We ran HSE06 on O-deficient site (V_O) with added N close to the a-SiO₂/a-InGaZnO₄ interface (in the amorphous SiO₂, 0.3 Å away from interface 1) (remark: one site in one model; includes a wider rearrangement of the stack; not checked against measurements) and found that its binding energy (positive if bound) relative to a free N atom (charge +1 before and after) is 4.62 eV.
When an O vacancy with added N near the interface of amorphous Al2O3 on amorphous InGaZn4O7 (0.1 Å into the amorphous Al2O3 from interface 1) is calculated with r2SCAN (remark: one site in one model; a nearby site is lower; a lower state of another sort isn't counted; a lower structure may be missing; not checked against measurements), the binding energy (positive if bound) relative to a free N atom (Fermi level at the CBM of amorphous InGaZn4O7) is 4.68 eV.
We ran HSE06 on O-deficient site (V_O) with added N close to the a-Al₂O₃/a-InGa₃Zn₂O₈ interface (in the amorphous Al₂O₃, 5.2 Å away from interface 1) (remark: one site in one model; a lower structure may be missing; not checked against measurements) and found that its binding energy (positive if bound) relative to a free N atom (charge +2 before and after) is 2.31 eV, its binding energy (positive if bound) relative to a free N atom (Fermi level at the VBM of amorphous InGa3Zn2O8) is 3.88 eV, its binding energy (positive if bound) relative to a free N atom (Fermi level at mid-gap of amorphous InGa3Zn2O8) is 2.45 eV and its binding energy (positive if bound) relative to a free N atom (Fermi level at the CBM of amorphous InGa3Zn2O8) is 5.19 eV.
When O-deficient site (V_O) with added N close to the a-HfO₂/a-InGaZn₄O₇ interface (in the amorphous HfO₂, 0.2 Å away from interface 1) is calculated with r2SCAN (remark: one site in one model; the defect moves or rebonds away from this site; a lower structure may be missing; not checked against measurements), the binding energy (positive if bound) relative to a free N atom (Fermi level at the CBM of amorphous InGaZn4O7) is 1.30 eV.
When O-deficient site (V_O) with added N close to the a-HfO₂/a-InGa₃Zn₂O₈ interface (in the amorphous HfO₂, 1.0 Å away from interface 1) is calculated with HSE06 (remark: one site in one model; includes a wider rearrangement of the stack; not checked against measurements), the binding energy (positive if bound) relative to a free N atom (charge +1 before and after) is 4.51 eV.
When a vacant O site with nitrogen introduced, located close to where amorphous Al₂O₃ meets the (001) face of bixbyite In₂O₃ (in the amorphous Al₂O₃, 5.2 Å away from interface 1) is calculated with HSE06 (remark: one site in one model; the defect moves or rebonds away from this site; not checked against measurements), the binding energy (positive if bound) relative to a free N atom (Fermi level at the CBM of bixbyite In2O3) is 5.13 eV.
We ran r2SCAN on O-deficient site (V_O) with added N close to the a-Al₂O₃/a-In₃GaZn₂O₈ interface (in the amorphous In₃GaZn₂O₈, 0.6 Å away from interface 2) (remark: one site in one model; not checked against measurements) and found that its binding energy (positive if bound) relative to a free N atom (charge +1 before and after) is 4.45 eV and its binding energy (positive if bound) relative to a free N atom (charge 0 before and after) is 5.27 eV.
We ran HSE06 on O-deficient site (V_O) with added N close to the a-Al₂O₃/a-InGaZnO₄ interface (in the amorphous InGaZnO₄, 1.6 Å away from interface 2) (remark: one site in one model; not checked against measurements) and found that its binding energy (positive if bound) relative to a free N atom (charge 0 before and after) is 3.58 eV.